r2SCAN run on MgB2O4 (space group P21/c, #14) finished: net spin moment = 0.00 μB/atom
r²SCAN+rVV10 run on Bi2I4O13 (space group P212121, #19) finished: shear modulus of elasticity = 26 GPa, Young modulus = 65 GPa
the study of doping limits (r²SCAN, against HSE06's band edges) run on SnIrS (space group P21/c, #14) finished: p-type pinning energy relative to the VBM = -0.52 eV, n-type doping limit below the conduction band minimum = -0.56 eV
r²SCAN+rVV10 run on Ba6Al2O8(O2) (space group I4/m, #87), (301) facet finished: surface energy σ = 0.78 J/m²
r²SCAN+rVV10 run on Ca35NbN12Te18 (space group P1) finished: volume = 24.3 Å³/atom
G0W0 from r²SCAN, before the exciton run on Li2GeO3 (space group Cmc21, #36) finished: calculated G₀W₀ quasiparticle gap (excitonic effects neglected) = 7.00 eV
r2SCAN run on Y4SiSe3 (space group I4/mmm, #139) finished: formation energy from the elements = -1.83 eV/atom
r2SCAN run on TaCoSi (space group Pnma, #62), (112) facet, no spin finished: surface energy σ = 2.78 J/m²
r2SCAN run on CsCu3S2 (space group C2/m, #12) finished: net spin moment = 0.00 μB/atom
r2SCAN run on Ta2Ge (space group Pnma, #62), Cl at an interstitial site finished: Eb of one added Cl atom = -3.56 eV, partial atomic volume of a single added Cl atom = 19.7 Å^3, Δμ_tot of the cell upon incorporation of a single Cl atom = 0.00 μ_B
r2SCAN run on MoAlSi (space group P3212, #153) finished: net spin moment = 0.00 μB/atom
HSE06 run on CaPdAs (space group Pnma, #62) finished: calculated VBM–CBM gap = 0.00 eV